First-principles data

compound  space group  system  functional  density of states within about 0.2 eV of the Fermi energy [states/eV per atom]  highest spin moment of any atom [μB]
MgFeNi2C  No. 123  uniaxial strain ε = -1% along [100]  LDA  0.606  0.000